First-principles data

Formula  Symmetry  System  Theory  Remark  Result
Hf3WAl2C2  P3m1  neutral Hf-site vacancy (site 2 of 3), calculated in a cell of 32 atoms  r2SCAN  -  mean outward shift of the defect site's first shell of neighbours 0.094 Å; largest shift of a host atom 0.094 Å
Ga4Al2As5N  Pm  neutral Al vacancy (next to 1 N), 24-atom cell  r2SCAN  doubtful: the result may have an error that comes from the set-up or the analysis  mean outward shift of the defect site's first shell of neighbours 0.314 Å
MoCrAlC  P63mc  neutral Cr vacancy, 32-atom cell  PBEsol  -  mean outward shift of the defect site's first shell of neighbours -0.044 Å; largest shift of a host atom 0.065 Å
RuPdSi4  R-3m  neutral Ru-site vacancy, calculated in a cell of 24 atoms  r2SCAN  -  mean outward shift of the defect site's first shell of neighbours -0.183 Å; largest shift of a host atom 1.408 Å
MgGaAlO4  Imma  neutral O-site vacancy (next to 2 Al, 1 Ga and 1 Mg), calculated in a cell of 28 atoms  PBEsol  -  mean outward shift of the defect site's first shell of neighbours -0.054 Å; largest shift of a host atom 0.393 Å
rock salt cadmium sulfide  -  neutral Cd-site vacancy, calculated in a cell of 32 atoms  PBEsol  -  mean outward shift of the defect site's first shell of neighbours 0.127 Å; largest shift of a host atom 0.127 Å
γ-GaSe  R3m  neutral Se-on-Ga antisite (site 2 of 2), 28-atom cell  PBE+D3(BJ)  -  mean outward shift of the defect site's first shell of neighbours 0.208 Å; largest shift of a host atom 0.254 Å
WCu  P4/mmm  neutral Cu-site vacancy, calculated in a cell of 32 atoms  PBE  -  mean outward shift of the defect site's first shell of neighbours -0.035 Å; largest shift of a host atom 0.106 Å
Bi3Te2Se  P3m1  neutral Te-site vacancy (site 4 of 4), calculated in a cell of 36 atoms  PBE+D3(BJ)  -  mean outward shift of the defect site's first shell of neighbours -0.168 Å; largest shift of a host atom 0.320 Å
anti-Th3P4-type La4Sb3  -  neutral La-site vacancy, calculated in a cell of 28 atoms  PBE  -  mean outward shift of the defect site's first shell of neighbours -0.015 Å; largest shift of a host atom 0.327 Å
MgCdTe2  R3m  neutral Cd-on-Te antisite (next to 1 Cd and 3 Mg), in-plane biaxial strain of -2%, (0001) orientation (pseudocubic {111}), 28-atom simulation cell  PBEsol  -  mean outward shift of the defect site's first shell of neighbours -0.040 Å; largest shift of a host atom 0.406 Å
NbWMoSi6  Fmm2  neutral Si-site vacancy (next to 1 Mo, 1 Nb, 5 Si and 3 W), calculated in a cell of 27 atoms  PBEsol  -  mean outward shift of the defect site's first shell of neighbours -0.002 Å; largest shift of a host atom 0.128 Å
Cd2AsP3  C2  neutral Cd vacancy, 24-atom cell  PBEsol  -  mean outward shift of the defect site's first shell of neighbours -0.010 Å; largest shift of a host atom 0.098 Å
B20 MnSi  P213  neutral Mn-on-Si antisite, 32-atom cell  PBEsol  doubtful  mean outward shift of the defect site's first shell of neighbours -0.024 Å; largest shift of a host atom 0.084 Å
Al2PAs  P-4m2  neutral Al-site vacancy, calculated in a cell of 32 atoms  PBEsol  -  mean outward shift of the defect site's first shell of neighbours -0.140 Å; largest shift of a host atom 0.265 Å
ScAg2Al  Fm-3m  neutral Ag-site vacancy, calculated in a cell of 32 atoms  PBEsol  -  mean outward shift of the defect site's first shell of neighbours -0.094 Å; largest shift of a host atom 0.211 Å
Sc5In2N7  C2/m  neutral Sc-site vacancy (site 1 of 3), calculated in a cell of 28 atoms  PBEsol  -  mean outward shift of the defect site's first shell of neighbours 0.143 Å; largest shift of a host atom 0.149 Å
Sn3GeS4Se4  P-3m1  neutral Sn-site vacancy (next to 3 S and 3 Se), calculated in a cell of 36 atoms  r2SCAN+D3(BJ)  -  mean outward shift of the defect site's first shell of neighbours -0.215 Å; largest shift of a host atom 2.797 Å
zinc-blende GaAs  F-43m  neutral As-on-Ga antisite, 32-atom cell  PBE  -  mean outward shift of the defect site's first shell of neighbours 0.125 Å; largest shift of a host atom 0.125 Å
WMo3S6Se2  Pmm2  neutral S-site vacancy (next to 1 Mo and 2 W), calculated in a cell of 24 atoms  r2SCAN+D3(BJ)  -  mean outward shift of the defect site's first shell of neighbours -0.034 Å; largest shift of a host atom 0.051 Å
Na2PtO2  Immm  neutral Na-on-Pt antisite, 35-atom supercell at -1.2% (001) epitaxial strain  PBE  -  mean outward shift of the defect site's first shell of neighbours 0.161 Å; largest shift of a host atom 0.161 Å
kyanite (Al2SiO5)  -  neutral Al-on-Si antisite (site 1 of 2), calculated in a cell of 32 atoms  r2SCAN  -  mean outward shift of the defect site's first shell of neighbours 0.107 Å; largest shift of a host atom 0.132 Å
Hg2SSe  P-4m2  neutral S-site vacancy, calculated in a cell of 32 atoms  r2SCAN  -  mean outward shift of the defect site's first shell of neighbours -0.055 Å; largest shift of a host atom 0.820 Å
Mg2AsI  P3m1  neutral I-site vacancy, calculated in a cell of 36 atoms  PBEsol  -  mean outward shift of the defect site's first shell of neighbours -0.021 Å; largest shift of a host atom 0.218 Å